Simulation summary

With GGA-PBEsol, we obtain for the point defect W_In in GaInO3 II (1/8 substitution) (remark: doubtful: the moment doesn't fit the electron count, so bands are partly filled on this k-mesh) a total magnetic moment per cell of 2.406 Bohr magnetons and a maximum atom-resolved spin moment of 1.194 Bohr magnetons.
With r2SCAN meta-GGA, we obtain for the point defect V_Mg (q = 0) in AlGa3Mg2O8 (#12) (28-atom simulation cell) a total magnetic moment per cell of 2 Bohr magnetons and a maximum atom-resolved spin moment of 0.402 Bohr magnetons.
With r2SCAN meta-GGA, we obtain for Na substituting for Ga in delafossite CuGaO2 (R-3m) (14.3% Na) a total magnetic moment per cell of 2 Bohr magnetons and a maximum atom-resolved spin moment of 0.261 Bohr magnetons.
With HLE17, we obtain for the point defect Pb_La in rhombohedral lanthanum aluminate (#167) (1/8 substitution) a total magnetic moment per cell of 0.999 Bohr magnetons and a maximum atom-resolved spin moment of 0.184 Bohr magnetons.
Calculations on the point defect Ni_Hf in c-hafnium(IV) nitride (1/12 substitution) with optB88-vdW (remark: doubtful: the moment doesn't fit the electron count, so bands are partly filled on this k-mesh) yield a total magnetic moment per cell of 1.252 Bohr magnetons and a maximum atom-resolved spin moment of 0.659 Bohr magnetons.
Calculations on the point defect Se_Sb (q = 0) in β-KP2SbSe6 (40-atom simulation cell) with PBEsol+D3(BJ) yield a total magnetic moment per cell of 1 Bohr magnetons and a maximum atom-resolved spin moment of 0.173 Bohr magnetons.
With HSE06 hybrid DFT, we obtain for the point defect V_P (q = 0) in Ba2Li2PSb (#187) (24-atom simulation cell) (remark: doubtful) a total magnetic moment per cell of 0.500 Bohr magnetons and a maximum atom-resolved spin moment of 0.006 Bohr magnetons.
With GGA-PBEsol, we obtain for a neutral Cr vacancy in CrRh7 (Fm-3m) (32-atom cell) (remark: doubtful) a total magnetic moment per cell of 4.179 Bohr magnetons.
Calculations on the point defect V_Sn (q = 0) in SnMnSe4 (#12) (36-atom simulation cell) with HSE06 hybrid DFT yield a total magnetic moment per cell of 14 Bohr magnetons and a maximum atom-resolved spin moment of 3.814 Bohr magnetons.
With DFT-LDA, we obtain for the point defect N_O (site 7 of 7) in CsHS2O7 (#2) (1/28 substitution) a total magnetic moment per cell of 1 Bohr magnetons and a maximum atom-resolved spin moment of 0.694 Bohr magnetons.
With HSE06 hybrid DFT, we obtain for the point defect Sn_Sb (site 1 of 3) in Al2In3As2Sb3 (#160) (11.1% Sn substitution) (remark: doubtful) a total magnetic moment per cell of 0.007 Bohr magnetons and a maximum atom-resolved spin moment of 0.000 Bohr magnetons.
Calculations on the point defect In_Cd in ordered Mg0.5Cd0.5I2 (#166) (1/4 substitution) with rVV10 (remark: doubtful: the moment doesn't fit the electron count, so bands are partly filled on this k-mesh) yield a total magnetic moment per cell of 0.555 Bohr magnetons and a maximum atom-resolved spin moment of 0.171 Bohr magnetons.